formula  space group  system  measured  method  remark  net magnetic moment μ [μB per atom]
hexagonal CoAg  P-6m2  -  -  PBE  -  0.86
ilmenite-type NiTiO₃  -  (0001) surface, 4.6 Å slab  -  PBE  -  0.40
VNbO4  Pmma  -  -  PBEsol+U  -  0.33
FeCo2Ni2  C2/m  (100) surface, 14.2 Å film  -  r2SCAN  -  1.59
hexagonal CoFe  P-6m2  (11-20) surface, 5.0 Å slab  -  r2SCAN  -  2.45
orthorhombic FeCo₂Pt  Pmmm  -  -  PBE  -  1.57
Co2FeAl  Fm-3m  (110) surface, 6.0 Å film  -  PBEsol  -  1.21
monoclinic MnFe₂Ni₃  P2/m  -  -  PBEsol  -  1.49
trigonal CrAsBr  P3m1  -  -  LDA  -  0.69
VPBr  P3m1  sheet, 2 layers  -  LDA  -  0.33
orthorhombic Mo₃Fe₃Ge₂  Pmmm  -  -  PBE  -  0.75
Fe2CoPt2Mn3  C2/m  -  -  PBE  -  2.21
orthorhombic Ti₂CrN₃  Immm  (001) surface, 17.5 Å slab  -  r2SCAN  -  0.38
CoCuAl  F-43m  (110) surface, 5.9 Å film  -  r2SCAN  -  0.52
orthorhombic AgCrTiS₄  Imma  -  -  BLYP  -  0.42
orthorhombic Zr₂Ti₂VN₅  Imm2  (010) surface, 4.4 Å slab  -  r2SCAN  -  0.13
monoclinic PtNi₆  C2/m  -  -  LDA  -  0.57
orthorhombic VTiO₄  Cmmm  -  -  BLYP  -  0.17
monoclinic Ca₂ZnCoSi₄O₁₂  C2  -  -  PBEsol  -  0.15
L12 PtNi3  Pm-3m  -  saturation moment per atom 0.415 μB (Cu3Au type, 0 K, ordered state)  PBE  -  0.56
AgCrTe2  R3m  (11-20) surface, 6.2 Å film  -  PBE  -  0.75
tetragonal Mn₂IrAu  P4/mmm  (110) surface, 7.9 Å slab  -  PBEsol  not the ground state  1.94
orthorhombic Mn₂AuAl  Pmmm  (110) surface, 9.0 Å slab  -  WC  -  1.66
Co₂Pd  -  (001) thin film, slab thickness ca. 12 Å, Miller indices {110} in the underlying cubic lattice, Ni substitution at the outermost Co positions  -  PBEsol  -  1.05
bcc Fe  Im-3m  (111) surface, 7.3 Å slab  -  PBE  -  2.52
tetragonal Fe₂AsI  P4mm  two-dimensional crystal, 2 layers thick  -  rev-vdW-DF2  -  1.18
tetragonal Ni₄ZnCdO₈  I-4  -  -  HSE06  -  0.29
tetragonal RuFe₂Ni₃  P4/mmm  -  -  r2SCAN  -  1.35
monoclinic PbMnCl₂I₂  P2/m  two-dimensional crystal, 2 layers thick  -  r2SCAN  -  0.83
CsCl-type SiCo  -  (110) surface, 17.7 Å slab  -  PBE  -  0.27
monoclinic Ti₃Cr₂N₅  C2/m  -  -  PBE  -  0.45
RuCoGeSi  P21  (100) surface, 13.9 Å film  -  LDA  -  0.06